## ScTaO4 (space group Pmn21), (100) surface, 7.8 Å film
sX-LDA results
calculated min. direct gap: 5.779 eV

## rhombohedral CuHfNS (space group R-3m), iodine dopant on a sulfur site, site fraction 1/8
GGA-PBEsol results
energy of substitution: 1.81 eV

## trigonal HfZrTiS6 (space group P3m1)
r²SCAN0 results
calculated width of the largest electronic gap close to EF: 2.039 eV
calculated ε(lowest unoccupied) − ε(highest occupied): 2.039 eV

## monoclinic Ca3RhSn3 (space group C2/m), (001) surface, slab thickness = 14.2 Å
r²SCAN+rVV10 results
calculated energy band gap: 0.00 eV

## η-carbide Nb3Cr3C, molybdenum dopant on a niobium site, site fraction 1/12
BEEF-vdW results
density of states within about 0.4 eV of the Fermi energy: 0.894 states/eV per atom

## rhombohedral CsClF6 (space group R-3), (11-20) surface, slab thickness = 15.8 Å
GGA-PBEsol results
ionisation energy: 7.98 eV

## tetragonal Ga4N2AsSb (space group P-4m2), phosphorus dopant on an antimony site, site fraction 1/4
mBEEF results
remark: doubtful
density of states within about 0.4 eV of the Fermi energy: 0.120 states/eV per atom

## monoclinic Sr2Pd4BiSb (space group C2/c)
r2SCAN meta-GGA results
average distance from Bi to its 6 nearest neighbors: 2.829 Å
average distance from Sb to its 6 nearest neighbors: 2.712 Å